Simulation summary

Te2SeO7, vanadium substituting for Te in a sheet, 1 out of 8; mBEEF; E_vac − E_CBM: 6.40 eV
(110)-oriented RuBa2NaO6 surface (Fm-3m), 5.8 Å slab; DFT-r2SCAN; E_vac − E_CBM: 4.41 eV